We ran HISS on v(Hf) in monoclinic HfO2 (space group P21/c, #14) (total magnetic moment 1 μB for q = -3 and 0 μB for q = -4) (remark: one charge is never the lowest (negative U); the host also self-traps holes; from an extrapolated curve; such barriers missed their lab check, and real ones can be far lower) and found that its classical h⁺ capture barrier (CCD curve crossing, q_initial = -4) is 0.18 eV.